Simulation summary

crystal  symmetry  case  theory  remark  result
Zn4V2O9  P21  Cl on O's site, site 2a at 0.01 0.18 0.08  DFT-HSE06  -  transition level above valence band (+1/0) 2.51 eV; transition level below conduction band (+1/0) 1.48 eV
YGeSi (Si fraction 0.5)  Cmcm, orthorhombic  random alloy  DFT-r2SCAN  -  mixing energy 4.9 meV/atom; interaction parameter 0.039 eV per shared site; density 5.21 g/cm³; volume above Vegard's law -0.1 %
Li3NbO4  I-43m  Ti on Nb's site  r²SCAN with HSE06 band edges  further charges may be stable  transition level above valence band (+2/+1) 0.85 eV; transition level below conduction band (+2/+1) 4.66 eV; transition level above valence band (+1/-1) 1.20 eV; transition level below conduction band (+1/-1) 4.31 eV
Y2Co(SO4)2(TeO3)2  P-1  (001) surface, ending in half a plane of Co over O, from the bulk band edges  r²SCAN+U  -  ionization potential 6.04 eV